DFT results

## C_Si + H near the 4H-SiC/SiO<sub>2</sub> interface (polar faces), 0.8 Å into the 4H-SiC from interface 1, the Si face, (0001), of 4H-SiC against SiO2
HISS results
remark: one site in one model; the passivant doesn't stay bonded at the defect; not checked against measurements
reaction energy ΔE for passivation with H<sub>2</sub> molecules as the atom reservoir (ΔE < 0 if exothermic, E<sub>F</sub> at midgap in 4H-SiC): -0.45 eV

## Si(100)-(2×1) surface with every surface dimer terminated by one Cl per atom, etch step (*Ge)(*Si)(*SiCl)SiCl + HCl(g) → (*Ge)(*Si)SiCl2 + *SiHCl (HCl breaking the Si-Si dimer bond; Ge in place of one of the site's Si neighbours), 1.18 nm² cell
r2SCAN+rVV10 results
remark: this method missed its lab check on barriers; a lower path may exist
intrinsic activation energy (relative to the adsorbed reactant): 1.68 eV
transition-state energy vs. reactants at infinite separation: 1.53 eV
reverse activation energy: 1.65 eV
effective barrier, defined as the largest rise from any state to a later state: 1.68 eV

## CsCl-type IrAl with a Σ3 (552)/(112)[1-10] asymmetric tilt grain boundary
r²SCAN results
remark: not checked against measurements
ideal work of separation: 3.47 J/m^2

## the reaction CHCHCHCHCHC* → CHCHCCHCHC* + H* on Si-terminated C49-TiSi2(021) (axes a < c < b)
optB88-vdW//rev-vdW-DF2 results
remark: the same calculation in rev-vdW-DF2 missed its lab check; the barrier may be far too high, as the path may not begin at the reactant's lowest pose
reaction barrier measured from the adsorbed reactant: 0.71 eV

## atomic bromine overlayer on the molybdenum/nitrogen-terminated (001) facet of beta-phase Mo<sub>2</sub>N, 1.08 nm² cell
r2SCAN+rVV10//rev-vdW-DF2 results
remark: not checked against measurements
integral formation energy per adsorbate at 8.3 nm⁻², referred to gaseous Br<sub>2</sub>: -2.32 eV
integral formation energy per adsorbate at 9.3 nm⁻², referred to gaseous Br<sub>2</sub>: -2.20 eV
integral formation energy per adsorbate at 11.1 nm⁻², referred to gaseous Br<sub>2</sub>: -1.73 eV

## a-InGaZnO<sub>4</sub> at a low density of 5.53 g/cm³, O atom (bonded to 1 In, 1 Ga and 1 Zn at 1.87 to 2.05 Å), defect-free, quenched sample 1
LAK on r2SCAN geometries results
remark: such values missed their lab check; a learned potential made the glass
C_Q(¹⁷O): -2.05 MHz

## monoclinic ZrO2 (P21/c), Ta migration by the vacancy mechanism, path: the lowest for long-range travel along one line, on Zr's site, paired with a vacancy of Zr, charge -3
r²SCAN results
remark: a rival form or path lies close; not checked against measurements
energy barrier to migration with the cell volume changed hydrostatically by -1.5%: 3.165 eV
activation energy for migration under -2% biaxial strain in the (001) plane: 3.240 eV
activation energy for migration under +2% biaxial strain in the (001) plane: 3.141 eV
migration energy at -1% strain under uniaxial stress along [100]: 3.216 eV
migration energy at +1% strain under uniaxial stress along [100]: 3.265 eV

## gaseous AlEtCl2⁺, doublet, cation of: dichloro(ethyl)aluminium
ωB97X-D3(BJ) results
distance from central Al to ligand C: 2.174 Å
distance from central Al to ligand Cl: 2.026 Å
C-Al-Cl bond angle: 109 deg
θ(Cl–Al–Cl): 142 deg

## monoclinic hafnium oxide, Ti interstitial, charge +1, spin 1/2, about Ci symmetry, nucleus: Ti with 6 O at 2.02 to 2.52 Å and 2 Hf at 2.51 Å, part of the defect and with the most spin
PBEsol on HSE06 geometries results
remark: transition-metal guests' couplings missed their lab check; much of the isotropic part may be the PAW potential's error; the orbital term is left out, and may be large
isotropic part of the ⁴⁷Ti hyperfine tensor: -2.34 MHz

## Te-doped GaN (P63mc, 2.78% of N sites substituted, 1.2×10²¹ cm⁻³), periodic array of neutral dopants, at the undoped r2SCAN lattice, no spin-orbit coupling
TASK on r2SCAN geometries results
remark: not checked against measurements; the valence band edge is ill-defined
energy of the lowest VBM-derived level in the doped crystal relative to the undoped VBM: -0.246 eV
spectral weight w of the lowest-lying state split from the VB edge: 44 %
doping-induced shift of the second-lowest VBM-derived level: 0.291 eV
Bloch spectral weight of the second level of the split VBM in order of increasing energy: 50 %

## W impurity at the bcc Mo Σ5 (310)[001] symmetric tilt GB, 1.27 solute atoms per nm²
PBEsol results
remark: the same calculation in r2SCAN missed its lab check; the solute's site lies off the boundary plane
impurity segregation energy at its preferred segregation site, relative to its preferred site in bulk molybdenum (negative if bound): 0.02 eV

## interstitially incorporated O<sub>2</sub> molecule in amorphous indium-gallium oxide (In:Ga molar ratio of 1:1), mean over sites beside voids
r²SCAN results
remark: a learned potential made the glass; not checked against measurements, and a related check on crystals missed
effective correlation energy U_eff: 0.15 eV

## one Ir atom adsorbed on free-standing monolayer h-BN with a six-atom (one-ring) hole whose 6 rim atoms are each capped by one H
r2SCAN+rVV10 results
remark: not checked against measurements; the top is a crossing of two electronic states; a trap on the path costs more to leave; assumes that the spin changes freely; leaving the opening costs more
ΔE‡ for passage through the sheet, relative to the landing site: 0.01 eV

## gas-phase dissociative electron attachment e⁻ + BH(OEt) → B(OEt) + H⁻
r2SCAN-D4//ωB97X-D3(BJ) results
remark: not checked against measurements
thermochemical threshold E<sub>th</sub>(0 K): 1.95 eV

## amorphous Si3N4 with 4.3 NH2 and 4.3 NH per nm², reaction NH2* + ethanedithiol → C2H5S2* + NH3 (ethanedithiol = 1,2-ethanedithiol), 1.16 nm² cell
HSE06-D3(BJ)//r2SCAN+rVV10 results
remark: r2SCAN+rVV10 missed its lab check on barriers; a higher saddle may lie on the way; its edge-sharing tetrahedra may be unusually reactive; one patch of a glass that a learned potential made; the saddle covers only part of the step; the slab has a lower form
E<sub>a</sub> from the adsorbed state: 0.91 eV
E<sub>TS</sub> − E(separated reactants): -0.01 eV

## V_O near the a-SiO<sub>2</sub>/a-InGaZnO<sub>4</sub> interface, 0.8 Å into the amorphous InGaZnO4 from interface 1, at a site bonded to 1 Ga + 1 In + 1 Si
TASK results
remark: one site in one model; the glass itself may hold the carrier; a lower structure may be missing; the same calculation in HSE06 missed its lab check
ε(+2/0) − E<sub>VBM</sub>, a-InGaZnO<sub>4</sub>: 2.14 eV